Simulation summary

We ran HSE06 on Ge2La2Se in R-3m (in the La2Ge2Te lattice) and found that its calculated energy band gap is 0.00 eV. We ran r2SCAN on Ni5Ti in Cmmm (uniaxially strained by -2% along [001]) and found that its d_max from Ni to its first coordination shell is 2.541 angstrom and its average strain perpendicular to the loading direction is 0.792 %. When Al4GaP5 in I-4 ((110) plane strained biaxially by +1%, remaining dimensions unchanged) is calculated with PBEsol+SOC, the calculated lowest direct band-gap energy E_dir is 1.903 eV. When F6InNaSr in P312 (pressurized to 5 GPa) is calculated with PBEsol, the lowest zone-center optical phonon frequency (negative if imaginary) is -29.19 cm⁻¹, the average high-frequency dielectric constant is 2.184, the zero-frequency electronic refractive index (directional average) is 1.478 and the optical anisotropy Δn (n_e − n_o) is -0.015. When Cl2F4GaTl in C2/m is calculated with r2SCAN, the ⟨d_NN⟩ for F is 1.861 angstrom and the ⟨d_NN⟩ for Cl is 2.403 angstrom. We ran r2SCAN on O8PSr3V in R3m and found that its formation energy from the elements is -3.14 eV per atom. We ran PBEsol on Sr2Zn4InGaGe2 in Amm2 and found that its electronic DOS in a window of about ±0.2 eV centered on the Fermi energy is 0.236 states/eV per atom, its shear modulus (VRH average) is 37.59 GPa, its isotropic Young's modulus in the Voigt–Reuss–Hill (VRH) scheme is 93.27 GPa, its polycrystalline Poisson's ratio ν (Hill average) is 0.241, its longitudinal wave velocity of the polycrystalline aggregate is 4.207 km s⁻¹ and its polycrystalline transverse sound velocity is 2.458 km s⁻¹. We ran RS-DDH+SOC on BiLaO6Sc2 in Imm2 and found that its calculated lowest direct band-gap energy E_dir is 4.168 eV.